compound & space group & functional & remark & magnetic moment [μB/atom] \\
\hline
Mg(N3)2 & P-4n2 & r2SCAN & - & 0.00 \\
NaMgN & P4/nmm & r²SCANh & - & 0.00 \\
K2Sr(O2)2 & P-4m2 & r2SCAN & - & 0.00 \\
ordered NiSe$_{0.5}$S$_{2.5}$ & P2$_1$ & PBE & - & 0.00 \\
RbBr$_2$Cl & P4/mmm & r2SCAN & - & 0.00 \\
YbAcBe$_2$Si$_2$ & P6$_3$/mmc & r2SCAN & - & 0.00 \\
Li$_3$MnIrO$_5$ & C2/m & r2SCAN & - & 0.00 \\
Li$_5$Fe$_3$Si$_2$O$_{10}$ & P1 & r²SCAN+U & - & 0.25 \\
Ba2FeF6 & I4/mmm & r²SCAN+U & - & 0.00 \\
CsPrCdTe$_3$ & Cmcm & r2SCAN & 4f moments left out & 0.00 \\
Pa$_2$VO$_6$ & P4$_2$/mnm & r²SCAN+rVV10 & the magnetic order is undecided & 0.00 \\
Ba$_2$VSi$_2$O$_7$Br & P4bm & HSE06 & - & 0.00 \\